DFT results

Compound & Space group & Functional & Result \\
\hline
Zr₄CoSi & I422, No. 97 & DFT (r2SCAN) & ρλ figure of merit along the worst transport axis 48.7 ×10⁻¹⁶ Ω m² \\
LiNbO3-type manganese metastannate & - & r²SCAN+U & elastic modulus c11 311 GPa; elastic modulus c12 147 GPa; elastic modulus c13 121 GPa; elastic modulus c33 243 GPa; elastic modulus c44 83.2 GPa; elastic modulus c14 0.7 GPa \\